DFT results

Ge–Si bond scission in Ge(OH)<sub>3</sub>-SiH<sub>3</sub>, a molecular model of SiGe, via acidic hydrolysis with H<sub>3</sub>O⁺ in water (dissociative route in 1 M etchant with 3 extra explicit solvent waters) was studied in ωB97M-V/SMD//B3LYP-D4 (remark: this method missed its lab check; probably too high, as the hydronium must stay beside the bond; ωB97M-V's barriers for Ge and SiGe are far above those from measured etch rates), where its Gibbs energy barrier at 25 °C (largest rise from the reactants or any minimum reached first) equals 231.9 kJ/mol, its log10 of the Eyring rate per bond in s⁻¹ (25 °C, 1 mol/L of etchant) equals -27.8 and its log10 of the second-order Eyring rate constant per bond in L mol⁻¹ s⁻¹ (25 °C, dilute limit) equals -27.8. Within LC-ωPBE-D3(BJ)/SMD//B3LYP-D4, the aqueous cleavage of the Si-Si bond of SiH-Si at a corner of a ten-atom cage cut from silicon and capped with H, as on a (111) face (a cluster model of silicon) by water (helped by H3PO4) (3 further explicit waters, etchant at 1 mol/L, a second alternative to the lowest path found, direct path with no adduct) (remark: this method missed its lab check) is found to have a Gibbs energy barrier at 25 °C (largest rise from the reactants or any minimum reached first) of 179.6 kJ/mol. the aqueous oxidation of the Si-H bond of Si(OSiH3)(SiH3)2-H (a cluster model of silicon's native oxide) by H2SO5 (3 further explicit waters, etchant at 1 mol/L, its parts already together, one-step oxidation) was studied in r²SCAN-D4/SMD//B3LYP-D4 (remark: this method missed its lab check; another saddle is lower in this method), where its Gibbs energy barrier at 25 °C (largest rise from the reactants or any minimum reached first) equals 100.6 kJ/mol and its log10 of the Eyring rate per bond in s⁻¹ (25 °C, 1 mol/L of preassociated etchant) equals -4.8. the aqueous cleavage of the Ta-O bond of TaO(OH)2-OTaO(OH)2 (a cluster model of Ta2O5) by NH2OH (by its O) (3 further explicit waters, etchant at 1 mol/L, a path on which the metal first binds the new group) was studied in ωB97M-V/SMD//B3LYP-D4 (remark: this method missed its lab check; the metal has fewer neighbors than in many solids, so may react far more easily than its film; the metal may hold too few waters; ωB97M-V's barriers on metals are below measured ones; forms with a further bridge, which can be much lower, were left out), where its Gibbs energy barrier at 25 °C (largest rise from the reactants or any minimum reached first) equals 63.1 kJ/mol and its log10 of the Eyring rate per bond in s⁻¹ (25 °C, 1 mol/L of etchant) equals 1.7.